Simulation summary

Crystal	Space group	Theory	Result
Ti2TaIn	P4/mmm, tetragonal	PBEsol	logarithmic mean energy of the phonons that couple 14.4 meV; London penetration depth without defects 56 nm; coherence length without defects 217 nm; spread of the superconducting gap over the Fermi surface 48 %; product of λ and the phonons' mean square energy 181 meV²
SrSn2	R-3m	PBEsol	logarithmic mean energy of the phonons that couple 9.3 meV; product of λ and the phonons' mean square energy 17 meV²
AgAu4	I4/m, tetragonal	PBEsol	logarithmic mean energy of the phonons that couple 9.7 meV; product of λ and the phonons' mean square energy 21 meV²
BaC	C2/m, monoclinic	PBEsol	logarithmic mean energy of the phonons that couple 13.5 meV; product of λ and the phonons' mean square energy 290 meV²
NaInPb6	P-6m2, hexagonal	PBEsol	logarithmic mean energy of the phonons that couple 5.4 meV; London penetration depth without defects 54 nm; coherence length without defects 127 nm; spread of the superconducting gap over the Fermi surface 28 %; product of λ and the phonons' mean square energy 42 meV²
B2 YRh	Pm-3m	PBEsol	logarithmic mean energy of the phonons that couple 11.2 meV; product of λ and the phonons' mean square energy 26 meV²
LuCu4Ag	F-43m, cubic	PBEsol	logarithmic mean energy of the phonons that couple 14.9 meV; product of λ and the phonons' mean square energy 83 meV²
BaGeSi	P3m1, trigonal	PBEsol	logarithmic mean energy of the phonons that couple 17.1 meV; product of λ and the phonons' mean square energy 137 meV²
CaTi2N3	P-3m1, trigonal	PBEsol	logarithmic mean energy of the phonons that couple 33.0 meV; London penetration depth without defects 63 nm; coherence length without defects 55 nm; spread of the superconducting gap over the Fermi surface 27 %; product of λ and the phonons' mean square energy 1048 meV²
RbIrAs	P4/nmm, tetragonal	PBEsol	logarithmic mean energy of the phonons that couple 11.6 meV; product of λ and the phonons' mean square energy 77 meV²
ZrGeSb	P4/nmm, tetragonal	PBEsol	logarithmic mean energy of the phonons that couple 17.6 meV; product of λ and the phonons' mean square energy 118 meV²
Hf4Ti2C	R-3m, rhombohedral	PBEsol	logarithmic mean energy of the phonons that couple 14.9 meV; product of λ and the phonons' mean square energy 182 meV²
ThIr3P	I4mm, tetragonal	PBEsol	logarithmic mean energy of the phonons that couple 14.0 meV; London penetration depth without defects 79 nm; coherence length without defects 498 nm; product of λ and the phonons' mean square energy 161 meV²
LaIn3	Pm-3m	PBEsol	logarithmic mean energy of the phonons that couple 10.2 meV; London penetration depth without defects 41 nm; coherence length without defects 1195 nm; product of λ and the phonons' mean square energy 65 meV²
SrPt3As	P4mm, tetragonal	PBEsol	logarithmic mean energy of the phonons that couple 9.0 meV; London penetration depth without defects 60 nm; coherence length without defects 47 nm; spread of the superconducting gap over the Fermi surface 68 %; product of λ and the phonons' mean square energy 139 meV²
NiSi	Pmmn, orthorhombic	PBEsol	logarithmic mean energy of the phonons that couple 21.2 meV; product of λ and the phonons' mean square energy 166 meV²
LiN	I-4m2	PBEsol	logarithmic mean energy of the phonons that couple 33.9 meV; product of λ and the phonons' mean square energy 619 meV²
NbZnAl2	P4/mmm, tetragonal	r2SCAN	logarithmic mean energy of the phonons that couple 21.8 meV; London penetration depth without defects in r2SCAN 41 nm; coherence length without defects in r2SCAN 1331 nm; product of λ and the phonons' mean square energy in r2SCAN 259 meV²
perovskite CaNbO3	-	PBEsol	logarithmic mean energy of the phonons that couple 32.5 meV; London penetration depth without defects 55 nm; coherence length without defects 4736 nm; product of λ and the phonons' mean square energy 599 meV²
Ta2Te	P4/nmm, tetragonal	PBEsol	logarithmic mean energy of the phonons that couple 11.2 meV; London penetration depth without defects 111 nm; coherence length without defects 19 nm; spread of the superconducting gap over the Fermi surface 46 %; product of λ and the phonons' mean square energy 179 meV²
HfBeB	I41md	PBEsol	logarithmic mean energy of the phonons that couple 30.5 meV; London penetration depth without defects 46 nm; coherence length without defects 448 nm; spread of the superconducting gap over the Fermi surface 22 %; product of λ and the phonons' mean square energy 1008 meV²
Ti2MoB2	P4/mbm, tetragonal	PBEsol	logarithmic mean energy of the phonons that couple 34.6 meV; London penetration depth without defects 45 nm; coherence length without defects 2474 nm; product of λ and the phonons' mean square energy 572 meV²
YZrN2	I41/amd, tetragonal	PBEsol	logarithmic mean energy of the phonons that couple 33.6 meV; London penetration depth without defects 40 nm; coherence length without defects 207 nm; spread of the superconducting gap over the Fermi surface 35 %; product of λ and the phonons' mean square energy 887 meV²
AlB2-type BaGa2	P6/mmm, hexagonal	PBEsol	logarithmic mean energy of the phonons that couple 9.1 meV; London penetration depth without defects 92 nm; coherence length without defects 118 nm; spread of the superconducting gap over the Fermi surface 43 %; product of λ and the phonons' mean square energy 97 meV²